PBEsol on HSE06 geometries gives a Si dangling bond (backed by two O and one Si) with added OH (charge 0; 1.6 Å into the amorphous SiO2 from the interface; nearest its centre are O at 0.5 Å, H at 1.0 Å and Si at 1.3 Å) in a stack of SiO2 on Si(110) (remark: atoms' shifts narrowly missed their lab check; one small model of the interface) a defect-induced chemical shift of the oxygen 1s binding energy (initial state, one atom, lower-valued of 2 environments at 4.0 Å from the defect centre) of -0.04 eV, an initial-state O 1s core-electron binding energy shift (ΔCEBE) induced by the defect on one atom lying 4.0 Å from its centre, the higher in value of 2 classes at that radius of 0.05 eV, a change in Si 2p binding energy on introducing the defect (initial-state model, 3-atom average at 4.0 Å from the defect centre) of 0.01 eV, an initial-state O 1s binding energy shift due to the defect, for a single atom 4.1 Å from the defect centre of 0.01 eV and an initial-state Si 2p binding energy shift due to the defect, for a single atom 4.1 Å from the defect centre of 0.11 eV.
PBEsol on HSE06 geometries gives an O vacancy (charge +2; 3.1 Å into the β-Ga2O3 from the interface; nearest its centre are O at 2.1 Å, Ga at 2.2 Å and Ga at 2.2 Å) in a stack of a-Al2O3/β-Ga2O3(-201) (remark: atoms' shifts narrowly missed their lab check; one small model of the interface; the glass has partly ordered) an initial-state O 1s binding energy shift due to the defect, for a single atom 2.1 Å from the defect centre of 0.87 eV, a defect-induced chemical shift of the gallium 2p binding energy (initial state, one atom, lower-valued of 2 environments at 2.2 Å from the defect centre) of 0.86 eV, an initial-state Ga 2p core-electron binding energy shift (ΔCEBE) induced by the defect on one atom lying 2.2 Å from its centre, the higher in value of 2 classes at that radius of 0.97 eV, an initial-state O 1s binding energy shift due to the defect, for a single atom 2.8 Å from the defect centre of 0.72 eV, an initial-state O 1s binding-energy shift caused by the defect (one atom 2.9 Å from the defect's centre, the 5th highest in value of 5 sorts there) of 0.42 eV and an initial-state O 1s binding-energy shift caused by the defect (one atom 2.9 Å from the defect's centre, the 4th highest in value of 5 sorts there) of 0.50 eV.
PBEsol on HSE06 geometries predicts that interstitial H (charge +1; 5.1 Å into the amorphous ZrO2 from the interface; nearest its centre are H at 0.0 Å, O at 1.0 Å and O at 2.0 Å) in a stack of amorphous Al2O3 with an amorphous ZrO2 overlayer (remark: atoms' shifts narrowly missed their lab check; one small model of the interface; includes a wider rearrangement of the stack) has an initial-state O 1s binding energy shift due to the defect, for a single atom 1.0 Å from the defect centre of 0.75 eV, an initial-state O 1s binding energy shift due to the defect, for a single atom 2.0 Å from the defect centre of 0.10 eV, an initial-state O 1s binding energy shift due to the defect, for a single atom 2.2 Å from the defect centre of 0.08 eV, an initial-state Zr 3d binding energy shift due to the defect, for a single atom 2.5 Å from the defect centre of 0.20 eV, an initial-state Zr 3d binding energy shift due to the defect, for a single atom 2.6 Å from the defect centre of 0.20 eV and an initial-state O 1s binding energy shift due to the defect, for a single atom 2.7 Å from the defect centre of 0.15 eV.
PBEsol on r2SCAN geometries predicts that interstitial O (2.5 Å into the monoclinic ZrO2(010) from the electrode's outer plane; nearest its centre are O at 0.0 Å, Ti at 1.7 Å and Zr at 2.3 Å) in a stack of monoclinic ZrO2(010) between TiN(001) electrodes with 5.5 more O per nm² (remark: atoms' shifts narrowly missed their lab check; one small model of the interface; includes a wider rearrangement of the stack; atoms move off their sites) has an initial-state contribution to the defect-induced O 1s binding-energy shift ΔEB of an individual atom 2.5 Å from the defect center (algebraically largest of 3 distinct shifts at that distance) of 0.02 eV, an initial-state N 1s binding energy shift due to the defect, for a single atom 2.8 Å from the defect centre of -0.33 eV, an initial-state O 1s binding energy shift due to the defect, for a single atom 2.8 Å from the defect centre of -0.03 eV, a defect-induced O 1s core-level binding energy shift (initial-state approximation, single atom at 3.0 Å from the defect centre, 3rd highest in value of 3 groups there) of -0.18 eV, a defect-induced chemical shift of the oxygen 1s binding energy (initial state, one atom, 2nd highest value among 3 environments at 3.0 Å from the defect centre) of -0.08 eV and an initial-state contribution to the defect-induced O 1s binding-energy shift ΔEB of an individual atom 3.0 Å from the defect center (algebraically largest of 3 distinct shifts at that distance) of 0.26 eV.